crystal & system & method & remark & result \\
\hline
OH/H-terminated AlN(10-10) (one OH on each top-layer Al, one H on each top-layer N) & C atom (in C3H9Si; bonded to 3 H and Si; one of 3 alike) of the adsorbed product of the step O-H* + SiMe3(NMe2) → O-SiMe3* + HNMe2, at a coverage of 1.08/nm² & HSE06 ΔSCF on r²SCAN+rVV10 geometries & its lab check passed, but had no case like this; the surface is metastable, as it has a lower form; the product may have lower forms & C 1s binding energy (referenced to the vacuum level of the adsorbate-free surface, calibrated to one measured line) 288.83 eV \\
bare TiN(100) & C atom (bonded to H and 2 C, and to Ti of the surface; C-C 1.36 to 1.48 Å, C-surface Ti 2.74 Å; one of 2 alike) of intact adsorbed pyridine, coverage 0.86 per nm² & PBEsol ΔSCF on r²SCAN+rVV10 geometries & its lab check passed, but had no case like this & C 1s BE (vs. E_F, one-point calibration to experiment) 284.47 eV \\
a-Si3N4 with 4.3 NH2 sites and 4.3 NH sites per nm² of surface & C atom (in C5HF6O2, which has no bond to the surface; bonded to 3 F and C; one of 2 alike) of reacted hexafluoroacetylacetone (enol) (split into C5HF6O2 (with no bond to the surface) and H (on N)), at a coverage of 0.86/nm² & HSE06 ΔSCF on r²SCAN+rVV10 geometries & its lab check passed, but had no case like this; one small patch, and a learned potential made the glass; the surface is metastable, as it has a lower form; other products may be lower & C 1s binding energy (referenced to the vacuum level of the adsorbate-free surface, calibrated to one measured line) 296.37 eV \\
adsorbate-free Ru (0001) facet & C atom (bonded to N and 3 C) of intact adsorbed tBuNH2, at a coverage of 0.99/nm² & r²SCAN ΔSCF on r²SCAN+rVV10 geometries & its lab check passed, but had no case like this & C 1s BE (vs. E_F, one-point calibration to experiment) 286.40 eV \\
pristine NiSi(010) in the Pnma setting with b as the smallest lattice parameter & C atom (in CH3; bonded to 3 H, and to Si of the surface) of reacted Pt(MeCp)Me3 (split into C8H13Pt (on Si) and CH3 (on Si)), at a coverage of 0.89/nm² & r²SCAN ΔSCF on r²SCAN+rVV10 geometries & its lab check passed, but had no case like this; the thin slab distorts; the surface is metastable, as it has a lower form; other products may be lower & C 1s BE (vs. E_F, one-point calibration to experiment) 283.63 eV \\
amorphous HfO2 with 6.7 OH per nm² & C atom (bonded to N and 2 C; one of 2 alike) of intact adsorbed benzotriazole, coverage 0.84 per nm² & PBEsol ΔSCF on r²SCAN+rVV10 geometries & its lab check passed, but had no case like this; one small patch, and a learned potential made the glass & C 1s binding energy (referenced to the vacuum level of the adsorbate-free surface, calibrated to one measured line) 290.65 eV \\
α-cristobalite SiO2 (101) with silanol number α_OH = 4.9 nm⁻² (single silanols) & C atom (in C16H42N4Zr; bonded to 3 H and C; one of 8 alike) of reacted Zr(NEt2)4 (turned into C16H42N4Zr (with H2 from the slab, on O)), at a coverage of 0.61/nm² & HSE06 ΔSCF on r²SCAN+rVV10 geometries & its lab check passed, but had no case like this; other products may be lower & C 1s binding energy (referenced to the vacuum level of the adsorbate-free surface, calibrated to one measured line) 290.73 eV \\
amorphous Al2O3 with 7.2 OH groups/nm² & C atom (bonded to H, 2 C and Hf; one of 10 alike) of intact adsorbed HfCp2Cl2, at a coverage of 0.90/nm² & r²SCAN ΔSCF on r²SCAN+rVV10 geometries & its lab check passed, but had no case like this; one small patch, and a learned potential made the glass; the surface is metastable, as it has a lower form & C 1s binding energy (referenced to the vacuum level of the adsorbate-free surface, calibrated to one measured line) 289.70 eV \\
clean m-ZrO2(-111) & C atom (bonded to H, O and 2 C) of intact adsorbed iPrOH, at a coverage of 0.75/nm² & r²SCAN ΔSCF on r²SCAN+rVV10 geometries & its lab check passed, but had no case like this & C 1s binding energy (referenced to the vacuum level of the adsorbate-free surface, calibrated to one measured line) 291.79 eV \\
clean Si(100)-p(2×2) with buckled dimers & C atom (bonded to H and 2 C, and to Si of the surface) of intact adsorbed RuCp2, at a coverage of 0.85/nm² & PBEsol ΔSCF on r²SCAN+rVV10 geometries & its lab check passed, but had no case like this; partly dissociated, with a bond stretched by over 18% & C 1s binding energy (referenced to the vacuum level of the adsorbate-free surface, calibrated to one measured line) 289.28 eV \\
clean (110) surface of NiAl & C atom (bonded to 3 H and C; one of 4 alike) of intact adsorbed SiH3(NiPr2), at a coverage of 1.08/nm² & r²SCAN ΔSCF on r²SCAN+rVV10 geometries & its lab check passed, but had no case like this; partly dissociated, with a bond stretched by over 18%; the hole is probably overscreened in this small cell & C 1s BE (vs. E_F, one-point calibration to experiment) 284.59 eV \\
gaseous tetraethoxygermane (Ge(OEt)4) & C atom (bonded to 2 H, O and C; one of 4 alike), isolated molecule & r²SCAN ΔSCF on r²SCAN+rVV10 geometries & - & C 1s XPS binding energy on the vacuum scale with single-line experimental calibration 291.91 eV; carbon 1s core-electron binding energy shift (ΔCEBE) from C bonded to 4 H in gaseous CH4 1.07 eV; initial-state contribution to the C 1s core-level shift relative to C bonded to 4 H in gas-phase CH4 1.85 eV; C 1s BE shift due to final-state effects, referenced to C with 4 bonded H neighbors in CH4 vapor -0.78 eV \\
adsorbate-free W (110) facet & C atom (in C6H5S; bonded to H and 2 C, and to W of the surface; C-C 1.44 to 1.47 Å, C-surface W 2.20 Å; one of 2 alike) of reacted PhSH (split into C6H5S (on W) and H (on W)), at a coverage of 0.88/nm² & r²SCAN ΔSCF on r²SCAN+rVV10 geometries & its lab check passed, but had no case like this; other products may be lower & C 1s BE (vs. E_F, one-point calibration to experiment) 283.94 eV \\
adsorbate-free Cu (111) facet & C atom (in C4FeO4; bonded to O and Fe; one of 2 alike) of reacted Fe(CO)5 (split into C4FeO4 (on Cu) and CO (on Cu)), at a coverage of 1.14/nm² & PBEsol ΔSCF on r²SCAN+rVV10 geometries & its lab check passed, but had no case like this; other products may be lower & C 1s BE (vs. E_F, one-point calibration to experiment) 286.07 eV \\
Mo(110)-(2×1)-O (θ = 1/2, 3-fold hollow sites) & C atom (in C2H6N; bonded to 3 H and N; one of 2 alike) of reacted Hf(NMe2)4 (split into C6H18HfN3 (on Mo and O) and C2H6N (on Mo)), at a coverage of 0.89/nm² & r²SCAN ΔSCF on r²SCAN+rVV10 geometries & its lab check passed, but had no case like this; other products may be lower & C 1s BE (vs. E_F, one-point calibration to experiment) 285.21 eV \\
gaseous ethylmethylamine (HNEtMe) & C atom (bonded to 3 H and C), isolated, in vacuum & r²SCAN ΔSCF on r²SCAN+rVV10 geometries & - & C 1s XPS binding energy on the vacuum scale with single-line experimental calibration 290.59 eV; carbon 1s core-electron binding energy shift (ΔCEBE) from C bonded to 4 H in gaseous CH4 -0.25 eV; initial-state contribution to the C 1s core-level shift relative to C bonded to 4 H in gas-phase CH4 0.23 eV; C 1s BE shift due to final-state effects, referenced to C with 4 bonded H neighbors in CH4 vapor -0.48 eV \\
clean (110) surface of RuAl & C atom (bonded to H and 2 C, and to Ru of the surface; one of 4 alike) of intact adsorbed HfCp(NMe2)3, at a coverage of 1.00/nm² & PBEsol ΔSCF on r²SCAN+rVV10 geometries & its lab check passed, but had no case like this; partly dissociated, with a bond stretched by over 18%; at best metastable, as a reacted form is lower & C 1s BE (vs. E_F, one-point calibration to experiment) 284.02 eV \\
gaseous N,N'-dimethylacetamidine (HMe-amd) & C atom (bonded to 3 H and N; the lower in binding energy of 2 such), isolated, in vacuum & r²SCAN ΔSCF on r²SCAN+rVV10 geometries & - & C 1s XPS binding energy on the vacuum scale with single-line experimental calibration 290.86 eV; carbon 1s core-electron binding energy shift (ΔCEBE) from C bonded to 4 H in gaseous CH4 0.02 eV; initial-state contribution to the C 1s core-level shift relative to C bonded to 4 H in gas-phase CH4 0.65 eV; C 1s BE shift due to final-state effects, referenced to C with 4 bonded H neighbors in CH4 vapor -0.63 eV \\
bare, distorted (100) surface of cubic TaN & C atom (in C3H10NSi; bonded to 3 H and Si, and to Ta of the surface) of reacted SiMe3(NHSiMe3) (split into C3H10NSi (on Ta) and C3H9Si (on Ta)), at a coverage of 0.65/nm² & r²SCAN ΔSCF on r²SCAN+rVV10 geometries & its lab check passed, but had no case like this; the thin slab distorts; the surface is metastable, as it has a lower form; the slab is probably too thin, so it may be 0.4 eV off; other products may be lower & C 1s BE (vs. E_F, one-point calibration to experiment) 284.92 eV \\
bare Ir(111) & C atom (bonded to O and 2 C, and to Ir of the surface; C-O 1.39 Å, C-C 1.49 to 1.53 Å, C-surface Ir 2.15 Å) of intact adsorbed hexafluoroacetylacetone (enol), coverage 0.98 per nm² & r²SCAN ΔSCF on r²SCAN+rVV10 geometries & its lab check passed, but had no case like this & C 1s BE (vs. E_F, one-point calibration to experiment) 285.35 eV \\
hydroxylated wurtzite ZnO(0001) (5.6 bridging OH/nm²) & C atom (in C2H5O; bonded to 2 H, O and C) of reacted EtOH (split into C2H5O (on Zn) and H (on O)), at a coverage of 0.92/nm² & r²SCAN ΔSCF on r²SCAN+rVV10 geometries & the slab has an unscreened polarization field; the slab's own field lowers the top's lines by roughly 0.2 eV against the substrate's; other products may be lower & C 1s binding energy (referenced to the vacuum level of the adsorbate-free surface, calibrated to one measured line) 289.47 eV \\
gaseous ethylamine (EtNH2) & C atom (bonded to 3 H and C), isolated, in vacuum & HSE06 ΔSCF on r²SCAN+rVV10 geometries & - & C 1s XPS binding energy on the vacuum scale with single-line experimental calibration 290.61 eV; carbon 1s core-electron binding energy shift (ΔCEBE) from C bonded to 4 H in gaseous CH4 -0.23 eV \\
adsorbate-free Pt (111) facet & C atom (in CO; bonded to O, and to 3 Pt of the surface) of the adsorbed product of the step Ru(dmbd)(CO)3 → Ru(dmbd)(CO)2* + CO* (dmbd = 2,3-dimethylbutadiene), at a coverage of 0.94/nm² & RPBE ΔSCF on r²SCAN+rVV10 geometries & its lab check passed, but had no case like this; the program warned about the relaxation's electronic state; the product may have lower forms & C 1s BE (vs. E_F, one-point calibration to experiment) 285.72 eV \\
clean Ge(100)-p(2×2) with buckled dimers & C atom (bonded to H, N and C; one of 2 alike) of intact adsorbed pyridine, at a coverage of 0.78/nm² & r²SCAN ΔSCF on r²SCAN+rVV10 geometries & less sure, as electrons probably drifted into a level that the hole pulls down & C 1s binding energy (referenced to the vacuum level of the adsorbate-free surface, calibrated to one measured line) 290.63 eV \\
adsorbate-free Rh (111) facet & C atom (in CH3AlCl; bonded to 3 H and Al) of reacted AlMe2Cl (split into CH3AlCl (on Rh) and CH3 (on Rh)), at a coverage of 1.01/nm² & PBEsol ΔSCF on r²SCAN+rVV10 geometries & its lab check passed, but had no case like this; other products may be lower & C 1s BE (vs. E_F, one-point calibration to experiment) 283.14 eV \\